According to Ziman's formula (on r2SCAN's electron-phonon coupling, with PBEsol's spin-orbit correction), tetragonal Au2NbTa2 (space group I4/mmm) has a temperature coefficient of the phonon-limited resistivity at room temperature of 0.357 % per K. According to DFT (r2SCAN), tetragonal Ta2LaLi2O7(103) surface (space group I4/mmm) has a surface formation energy of 0.98 J m⁻². According to DFT (r2SCAN), tetragonal LaCa3Si8 (space group P-4m2) has a magnetization M of 0.00 μB/atom. At the DFT (r2SCAN) level, hexagonal MoCdN2 (space group P6_3/mmc) shows a crystallographic density Dx of 8.72 g/cm³, a decomposition energy ΔEd (compound minus competing phases) of 155 meV per atom, an E_coh of 4.24 eV/atom and an electronic DOS g(EF) of 0.09 per eV per atom.